Calculated properties

| compound | symmetry | case | functional | remark | result |
|---|---|---|---|---|---|
| La4RhPd | P4/mcc | (101) surface, 4.7 Å film | PBEsol | - | work function 2.75 eV |
| PbY15N16 | Im-3m | - | r²SCAN | - | unit-cell edge length a 9.815 angstrom |
| IrTaSi | Pnma | Sc replacing Ta, substituted fraction x = 1/8 | r2SCAN+rVV10 | - | density of states N(E) averaged over approximately E_F ± 0.4 eV 0.350 states/eV per atom |
| Co3YLa7 | P3 | neutral Y-on-La antisite (site 3 of 3), cell size N_atoms = 33 | PBEsol | - | density of states N(E) averaged over approximately E_F ± 0.4 eV 1.177 states/eV per atom |
| Ga2GeSe | I-42d | - | HSE06 | - | calculated band-gap energy 1.12 eV |
| CuGdO2 | R-3m | - | r²SCAN | - | magnetization M 1.75 μB/atom |
| Ga5Sc7Ge6O30 | P1 | - | r²SCAN | doubtful | m_h* (harmonic average over directions) 3.048 mₑ |
| Ga4AlAs5 | Cm | - | MACE-MPA-0 (machine-learned potential) | - | bulk modulus K 68 GPa |
| antiperovskite Sr3GeO(001) | Pnma | 14.1 Å thick film | PBEsol+D3 | - | ionization potential (IP) 0.48 eV |
| NiRuTa2Si2 | R3m | - | PBEsol | - | bulk modulus K 204 GPa |
| GaFe4Ti5(101) | P4/mmm | 5.7 Å thick film | r²SCAN | - | work function 3.86 eV |
| Ta3Mo | I4/mmm | - | optB86b-vdW | - | density of states N(E) averaged over approximately E_F ± 0.2 eV 1.055 states/eV per atom |